Simulation summary

Formula; Space group; System; Functional; Remark; Result
dititanium nitride (Ti2N); #136; chlorine interstitial (Cl_i), preferred site, Cl from HCl with H2 evolution; r2SCAN+rVV10 on rescaled r2SCAN geometries; "not checked against measurements; the lowest interstitial has a host atom off its site, which may take a high barrier to reach; in the undisturbed crystal it would dissolve less, bind to vacancies more strongly and perhaps move faster"; "solution energy without ZPE correction 2.34 eV; solution energy including r2SCAN zero-point energy 2.37 eV"
Nb4N3; #139; substitutional indium impurity at the nitrogen site (In_N), energetically preferred site among the inequivalent ones; r2SCAN; not checked against measurements; dissolution energy of In with bulk In and N2 as reference states 9.98 eV
amorphous hydrogenated silicon-rich nitride (SiN:H) with 13 atomic percent hydrogen (simulation cell Si52N56H16); -; one N2 molecule, lowest-energy interstitial site of one cell, centre 2.24 Å from the nearest pristine host atom, shortest contact with the host N···H 2.14 Å; PBE0-D3(BJ) on r2SCAN+rVV10 geometries; "not checked against measurements; the glass is a bond-switching model; for the intact gas, which may also react with the glass"; E_sol (vs. free gas, < 0 if bound) 0.06 eV
iridium(IV) oxide (IrO2); #136; V_O–He complex, He at O vacancy, 5 O and 2 Ir neighbours, vacancy formation included, He gas and elemental O references; RPBE on rescaled r2SCAN geometries; not checked against measurements; "solution energy without ZPE correction 4.91 eV; solution energy including r2SCAN zero-point energy 5.01 eV"
titanium carbosilicide (Ti3SiC2); #194; substitutional beryllium impurity at the silicon site (Be_Si); r2SCAN; not checked against measurements; solution energy of Be relative to bulk Be and bulk Si 1.15 eV
niobium trialuminide (NbAl3); #139; substitutional platinum impurity at the aluminum site (Pt_Al), energetically preferred site among the inequivalent ones; r2SCAN; not checked against measurements; solution energy of Pt relative to bulk Pt and bulk Al -0.55 eV
RuTi; #221; substitutional tin impurity at the titanium site (Sn_Ti); RPBE on r2SCAN geometries; not checked against measurements; solution energy of Sn relative to bulk Sn and bulk Ti 0.94 eV
dinickel silicide (Ni2Si); #62; substitutional aluminum impurity at the nickel site (Al_Ni), most stable of the symmetry-inequivalent sites, chemical-potential limits from the pure elements or the onset of spontaneous vacancies, other compounds neglected; RPBE on r2SCAN geometries; not checked against measurements; "solution energy of Al under Ni-rich conditions, relative to bulk Al 0.80 eV; solution energy of Al under Si-rich conditions, relative to bulk Al 0.02 eV"
tantalum(III) nitride (TaN); #187; chlorine interstitial (Cl_i), lowest-energy site, Cl kicks out N and occupies its site, Cl coordinated by 6 Ta and 4 N, host N displaced off-lattice, Cl referenced to gas-phase Cl2; r2SCAN; "not checked against measurements; the small cell strains the interstitial, raising its energy"; "solution energy without ZPE correction 9.14 eV; heat of solution with zero-point correction 9.20 eV"
SiOₓ (amorphous, x = 1.5, cell formula Si44O66); -; one N2 molecule, lowest-energy interstitial site of one cell, centre 3.02 Å from the nearest pristine host atom, shortest contact with the host N···O 2.94 Å; PBE0-D3(BJ) on r2SCAN+rVV10 geometries; "not checked against measurements; the glass is a bond-switching model"; E_sol (vs. free gas, < 0 if bound) -0.22 eV
an extra Ge atom in amorphous Zr2Al2O7; -; charge +4, Fermi level at mid-gap, mean over cells' lowest sites; DD-PBE0 on r2SCAN geometries; "not checked against measurements; a learned potential made the glass"; incorporation energy relative to an isolated Ge atom -3.44 eV
ruthenium monosilicide (RuSi); #221; vanadium interstitial; PBEsol on r2SCAN geometries; "not checked against measurements; the lone guest isn't fully relaxed; it pushes an atom of Si off its site"; heat of solution of V from bulk vanadium 6.89 eV
Ru_i in amorphous WO3; -; charge state q = +2, electron chemical potential at midgap, average over the cells' most stable sites; r2SCAN+rVV10 on r2SCAN geometries; "not checked against measurements; a learned potential made the glass; the glass settled further in some cells"; "insertion energy relative to bulk Ru -0.75 eV; incorporation energy relative to an isolated Ru atom -7.42 eV"
tungsten silicide (WSi2); #139; substitutional iridium impurity at the silicon site (Ir_Si); PBEsol on r2SCAN geometries; "not checked against measurements; may not be converged with the cell's size"; solution energy of Ir relative to bulk Ir and bulk Si 2.76 eV
CoSi2; Fm-3m; H trapped at a vacancy of Si, H next to 1 Si and 2 Co, including the vacancy's formation, H taken from H2 gas, removed Si referred to the pure element; r2SCAN; not checked against measurements; "solution energy without ZPE correction 2.33 eV; heat of solution with zero-point correction 2.36 eV"
titanium(IV) carbide (TiC); #225; palladium interstitial (Pd_i); PBEsol on r2SCAN geometries; "not checked against measurements; it pushes an atom of C off its site"; heat of solution of Pd from bulk palladium 6.40 eV
ScAl; Pm-3m; Sn on Sc's site, rich limits set by the pure elements or spontaneous vacancies, ignoring other compounds; optB86b-vdW on r2SCAN geometries; "not checked against measurements; may not be converged with the cell's size"; "solution energy of Sn under Sc-rich conditions, relative to bulk Sn 1.47 eV; solution energy of Sn under Al-rich conditions, relative to bulk Sn 0.52 eV"
In_i in amorphous Y2O3; -; charge state q = +1, electron chemical potential at midgap, average over the cells' most stable sites; PBEsol on r2SCAN geometries; "not checked against measurements; a learned potential made the glass; the glass settled further in some cells"; "insertion energy relative to bulk In 0.14 eV; incorporation energy relative to an isolated In atom -2.59 eV"
VSi2; P6222; N trapped at a vacancy of V, N next to 4 Si, including the vacancy's formation, N taken from NH3 with release of H2, removed V referred to the pure element; r2SCAN; not checked against measurements; "solution energy without ZPE correction 5.32 eV; heat of solution with zero-point correction 4.88 eV"
an extra Rh atom in amorphous Y2Si2O7; -; charge +2, Fermi level at mid-gap, mean over cells' lowest sites; r2SCAN; "not checked against measurements; a learned potential made the glass"; "insertion energy relative to bulk Rh 2.96 eV; incorporation energy relative to an isolated Rh atom -2.45 eV"
niobium(III) nitride (NbN); #187; substitutional iridium impurity at the nitrogen site (Ir_N); optB86b-vdW on r2SCAN geometries; not checked against measurements; dissolution energy of Ir with bulk Ir and N2 as reference states 9.49 eV
hafnium(III) nitride (HfN); #225; substitutional scandium impurity at the hafnium site (Sc_Hf), chemical-potential range limited by precipitation of the pure elements or by vacancies forming spontaneously, without other compounds as competing phases; r2SCAN; not checked against measurements; "solution energy of Sc under Hf-rich conditions, relative to bulk Sc -1.51 eV; solution energy of Sc under N-rich conditions, relative to bulk Sc -2.39 eV"
Ru_i in amorphous CaMgSi2O6; -; q = 0, ensemble mean over amorphous models, lowest-energy site in each; PBEsol on r2SCAN geometries; "not checked against measurements; a learned potential made the glass"; "insertion energy relative to bulk Ru 4.42 eV; incorporation energy relative to an isolated Ru atom -3.35 eV"
gold dialuminide (AuAl2); #225; V_Au–Ar complex, 8-fold Al-coordinated Ar, E_f(V_Au) included, relative to Ar(g) and removed Au in its elemental phase; PBEsol on rescaled r2SCAN geometries; not checked against measurements; "solution energy without ZPE correction 6.80 eV; solution energy including r2SCAN zero-point energy 6.82 eV"